Computed values

diamond cubic Si, Te–In defect pair (Te_Si–In_Si), charge 0, spin 1/2, about C3v symmetry, nucleus: Si with 4 Si at 2.36 Å, 4.27 Å from the atom with the most spin, mean of 3 alike by DD-PBE0 on HSE06 geometries (remark: the cell is far too small for this state) -> net spin on the atom (in its Voronoi cell) 0.003 electrons
4H-SiC, complex of a F interstitial and vanadium incorporated on the Si sublattice, 4H polytype, charge -2, spin 1, on the hexagonal site of Si, about Cs symmetry, nucleus: Si with 4 C at 1.81 to 1.91 Å, 3.1 Å from the atom with the most spin, mean of 2 alike by DD-PBE0 on HSE06 geometries -> net spin on the atom (in its Voronoi cell) 0.006 electrons
baddeleyite-type HfO2, Zr–Ta defect pair (Zr_Hf–Ta_Hf), charge -1, spin 1, about C1 symmetry, nucleus: Hf with 7 O at 2.06 to 2.24 Å, 4.04 Å from the atom with the most spin by DD-PBE0 on HSE06 geometries -> net spin on the atom (in its Voronoi cell) 0.010 electrons
Si2N2O (Cmc21), B on Si's site next to P on Si's site, charge -1, spin 1/2, about C1 symmetry, nucleus: P with 1 O at 1.65 Å and 3 N at 1.68 to 1.74 Å, part of the defect and with the most spin by PBEsol on HSE06 geometries (remark: this charge is never the stable one) -> net spin on the atom (in its Voronoi cell) 0.385 electrons
monoclinic ZrO2 (P2_1/c, #14), Tc incorporated on the Zr sublattice (Tc_Zr), charge -3, spin 1, about C1 symmetry, nucleus: Tc with 4 O at 1.98 to 2.13 Å and 2 Zr at 2.71 to 2.75 Å, part of the defect and with the most spin by DD-PBE0 on HSE06 geometries (remark: this charge is never the stable one; the ground state is unsure) -> net spin on the atom (in its Voronoi cell) 1.842 electrons